First-principles data

Within rev-vdW-DF2, the band of the O-H stretch of hydrogen-bonded OH bonded to Si (the 3rd highest in wavenumber of 3 such; one mode per cell) at the reacting site after the step O-SiMe3* + Sn(NMe2)4 → O-Sn(NMe2)3* + SiMe3(NMe2) (earlier: SiMe3(NMe2) binds at O-H and loses NMe2 as HNMe2) on α-cristobalite SiO2(101) with 4.9 single silanols per nm² (1.6 nm² cell) (remark: not checked against measurements; the product may have lower forms) is found to have an IR intensity per cell with the field normal to the surface of 720 km/mol.